{"formula": "InAl4P2As3", "sg": "I-4m2", "case": "Zn substituting for In, 1 in 5", "xc": "MS0", "remark": "doubtful: it includes the strain energy of another functional's geometry", "substitution energy [eV]": 0.7}
{"formula": "V6WMo", "sg": "Amm2", "case": "Fe substituting for Mo, 1 in 4", "xc": "HSE06", "substitution energy [eV]": 1.0}
{"formula": "VTa2NbC4", "sg": "#166", "case": "W substitutional on Nb (W_{Nb}), on 1 of 4 sublattice sites", "xc": "HSE06", "substitution energy [eV]": 1.8}
{"formula": "CrV2WN4", "sg": "#187", "case": "O substitutional on N (O_{N}) (next to 3 V and 3 W), on 1 of 16 sublattice sites", "xc": "r²SCAN+rVV10", "substitution energy [eV]": -0.2}